DFT results

C3PN3 (space group R3c, no. 161) by r²SCAN+D4 -> crystallographic density Dx 1.38 g/cm^3, energy relative to competing phases 838 meV/atom
Na4CuF5 (space group R-3m, no. 166) by r²SCAN+rVV10 -> cell volume per atom 12.6 Å³ per atom
InTaO3 (space group R-3, no. 148) by r2SCAN -> cell volume per atom 17.6 Å³ per atom
TaSiAs (space group P4/nmm, no. 129) by r2SCAN -> crystallographic density Dx 9.77 g/cm^3, energy relative to competing phases -48 meV/atom, atomization energy per atom 5.71 eV/atom, N(EF) 0.24 per eV per atom